DFT results

CdCl2-type NiBr₂
functional: r²SCAN+rVV10
max. atomic moment: 1.53 μ_B
μ_0M: 0.00 T
energy advantage of parallel spin alignment over the best alternative arrangement: -1.8 meV per magnetic atom
expt.: ordered moment 2 μB (CdCl2 type, for Ni)

LaMn₂Pt₃ (P6/mmm)
functional: r2SCAN
max. atomic moment: 3.91 μ_B
μ_0M: 0.88 T
modulus of the electron spin polarization P(E_F): 20 %
energy advantage of parallel spin alignment over the best alternative arrangement: 4 meV per magnetic atom

VNS₄ (P-1)
functional: r²SCAN+rVV10
max. atomic moment: 1.01 μ_B
μ_0M: 0.00 T
energy advantage of parallel spin alignment over the best alternative arrangement: -147 meV per magnetic atom

Nb₃Co₂Ni₄Ga₃ (P-3m1)
functional: PBE
max. atomic moment: 0.92 μ_B
μ_0M: 0.15 T
modulus of the electron spin polarization P(E_F): 10 %
energy advantage of parallel spin alignment over the best alternative arrangement: 2 meV per magnetic atom

Rb₂VBr₆ (I4/mmm)
functional: r²SCAN+U+rVV10
remark: the magnetic order is undecided
max. atomic moment: 1.08 μ_B
μ_0M: 0.04 T
energy advantage of parallel spin alignment over the best alternative arrangement: 0.0 meV per magnetic atom

LiCa₃Fe₂N₃ (Cccm)
functional: r2SCAN
max. atomic moment: 2.31 μ_B
μ_0M: 0.00 T
energy advantage of parallel spin alignment over the best alternative arrangement: -207 meV per magnetic atom

ZrMnFeRh₅ (P4/mmm)
functional: r2SCAN
max. atomic moment: 3.72 μ_B
μ_0M: 0.00 T
modulus of the electron spin polarization P(E_F): 0.0 %
energy advantage of parallel spin alignment over the best alternative arrangement: -88 meV per magnetic atom

YbMnB₄ (P4/mmm)
functional: r2SCAN
max. atomic moment: 2.62 μ_B
μ_0M: 0.00 T
modulus of the electron spin polarization P(E_F): 0.0 %
energy advantage of parallel spin alignment over the best alternative arrangement: -110 meV per magnetic atom

NiTcO₃ (R3c)
functional: r²SCAN+U
max. atomic moment: 1.65 μ_B
μ_0M: 0.00 T
energy advantage of parallel spin alignment over the best alternative arrangement: -116 meV per magnetic atom

NiAg7OF (P-3m1)
functional: r2SCAN
max. atomic moment: 1.49 μ_B
μ_0M: 0.00 T
modulus of the electron spin polarization P(E_F): 0.0 %
energy advantage of parallel spin alignment over the best alternative arrangement: -38 meV per magnetic atom

Fe₂Co₃ (R-3m)
functional: r2SCAN
max. atomic moment: 2.89 μ_B
modulus of the electron spin polarization P(E_F): 65 %
energy advantage of parallel spin alignment over the best alternative arrangement: 218 meV per magnetic atom

Cs2TcBr6 (Fm-3m)
functional: r²SCAN+rVV10
max. atomic moment: 2.21 μ_B
μ_0M: 0.00 T
energy advantage of parallel spin alignment over the best alternative arrangement: -8 meV per magnetic atom